First-principles data

When a substitutional Li impurity at the Si site (LiSi) in 3C-SiC (F-43m, #216) (neutral, 3 unpaired electrons) is calculated with PBEsol (partly with r2SCAN force constants) + T-matrix (remark: not checked against measurements; leaves out scattering by the defect's spin or reorientation; the change in the bonds probably reaches beyond the atoms calculated; from a small supercell, whose images affect the defect strongly), the lowest-lying phonon scattering resonance frequency, phase-shift derived, sharp or broad is 6.6 THz.
When Sn on B's site in zinc-blende BP (F-43m) (charge +1) is calculated with PBEsol (partly with r2SCAN force constants) + T-matrix (remark: not checked against measurements; from a small supercell, whose images affect the defect strongly), the lowest-lying phonon scattering resonance frequency, phase-shift derived, sharp or broad is 3.5 THz.